ωB97X-D3(BJ) predicts that the product complex of the gas-phase protolysis Rh(EtCp)(cod) + CH3OH → Rh(CH3O)(cod) + EtCpH (singlet; EtCpH: 1-ethylcyclopentadiene, cod: 1,5-cyclooctadiene) has an entropy at 298 K and 1 bar relative to the separated reactants of -157.9 J/(mol K) and a total Hirshfeld charge on the first reactant's atoms of 0.28 e.